Within r2SCAN, BaCa2Au6 (Immm) is found to have an occupation n_5p per Ba atom of 6.0, an occupied Ba 5p band center relative to the Fermi level of -13.80 eV, an occupation n_5d per Au atom of 9.8 and an occupied Au 5d band center relative to the Fermi level of -4.34 eV. Within r2SCAN, Sc5Ni2 intermetallic (C2/c) is found to have a single-crystal elastic constant C44 of 29.2 GPa, a single-crystal elastic constant C55 of 23.2 GPa, a single-crystal elastic constant C66 of 15.8 GPa, a single-crystal elastic constant C15 of 5.5 GPa, a single-crystal elastic constant C25 of -0.4 GPa and a single-crystal elastic constant C35 of 0.0 GPa. Within r2SCAN, NiRh4Ga5 intermetallic (P4/mmm) is found to have a maximum ρλ over the transport axes of 23.3 ×10⁻¹⁶ Ω m². Within r2SCAN, strontium silver uranium sulfide (Sr2Ag3US6) (C2/m) is found to have a nearest-neighbour bond length d(Ag–S) of 2.52 angstrom, a nearest-neighbour bond length d(U–S) of 2.63 angstrom and a nearest-neighbour bond length d(Sr–S) of 2.95 angstrom. strontium calcium zinc silicide (Sr2Ca2Zn3Si5) (P-6m2) was studied in r2SCAN, where its Im ε_inter at ħω = 0.5 eV equals 8.4, its Im ε_inter at ħω = 0.75 eV equals 6.1, its Im ε_inter at ħω = 1 eV equals 10, its Im ε_inter at ħω = 1.25 eV equals 16, its Im ε_inter at ħω = 1.5 eV equals 14 and its Im ε_inter at ħω = 2 eV equals 17. iron platinum phosphide (FePtP) (P4/nmm) was studied in r2SCAN, where its shear modulus equals 37.0 GPa, its modulus of elasticity in tension equals 102 GPa, its Poisson ratio equals 0.39, its volumetric mass density equals 11.9 g/cc, its B equals 150 GPa and its Ranganathan–Ostoja-Starzewski anisotropy index equals 4.6. CoCrSbO6 (P42nm) was studied in r²SCAN+U shifted to the HSE06 gap, where its long-wavelength index of refraction equals 2.45, its electronic dielectric constant equals 5.98, its n at 589 nm equals 2.81, its birefringence in the long-wavelength limit equals 0.113, its optical anisotropy Δn (589 nm) equals 0.254 and its direct absorption edge (α = 1 μm⁻¹) equals 2.29 eV. Within r2SCAN, BaMg2In2 intermetallic (P4/nmm) is found to have a Drude plasma frequency of 4.45 eV, a vF,rms of 6.41 ×10⁵ m/s, a figure of merit ρ0λ of 16.7 ×10⁻¹⁶ Ω m², a smallest principal plasma frequency of 3.77 eV, a largest principal plasma frequency of 4.75 eV and a figure of merit ρλ along the optimal transport axis of 14.8 ×10⁻¹⁶ Ω m². Within r2SCAN, Mg14ZrGa intermetallic (Amm2) is found to have an Im ε_inter at ħω = 0.5 eV of 157, an Im ε_inter at ħω = 0.75 eV of 94, an Im ε_inter at ħω = 1 eV of 60, an Im ε_inter at ħω = 1.25 eV of 51, an Im ε_inter at ħω = 1.5 eV of 36 and an Im ε_inter at ħω = 2 eV of 19. silver antimonide (Ag5Sb) (Cmmm) was studied in r2SCAN, where its Im ε_inter at ħω = 3 eV equals 9.6 and its Im ε_inter at ħω = 5 eV equals 4.9. CoPtSbO6 (P-31c) was studied in r²SCAN+U, where its occupation n_3d per Co atom equals 7.1, its occupied Co 3d band center relative to the Fermi level equals -3.01 eV, its occupation n_5d per Pt atom equals 7.4, its occupied Pt 5d band center relative to the Fermi level equals -4.16 eV, its occupation n_5s per Sb atom equals 0.7 and its occupied Sb 5s band center relative to the Fermi level equals -8.31 eV. K2GeF6 (P-3m1) was studied in r2SCAN, where its basal-plane hole effective mass equals 12 mₑ and its hole effective mass along [001] equals 24 mₑ. Y3Al11 intermetallic (Immm) was studied in r2SCAN, where its single-crystal elastic constant C44 equals 40.5 GPa, its single-crystal elastic constant C55 equals 55.3 GPa and its single-crystal elastic constant C66 equals 54.3 GPa. Within r2SCAN, palladium indium phosphide (Pd8In2P) (Immm) is found to have a Fermi-level density of states of 0.37 per eV per atom. Within r2SCAN, KGdGe2O6 (C2/c) is found to have a magnitude of e²qQ/h at the Gd site of 448 MHz, a highest NQR transition frequency for Gd of 225 MHz, an electric field gradient Vzz at Ge of -9.19 ×10²¹ V/m², a quadrupole asymmetry parameter for germanium of 0.18, a magnitude of e²qQ/h at the Ge site of 43.5 MHz and a highest NQR transition frequency for Ge of 7.24 MHz. La5Ni2Ga3 (Cmcm) was studied in r2SCAN, where its occupation n_5d per La atom equals 2.2, its occupied La 5d band center relative to the Fermi level equals -1.66 eV, its occupation n_4f per La atom equals 0.2, its occupied La 4f band center relative to the Fermi level equals -1.18 eV, its occupation n_3d per Ni atom equals 8.8 and its occupied Ni 3d band center relative to the Fermi level equals -2.04 eV.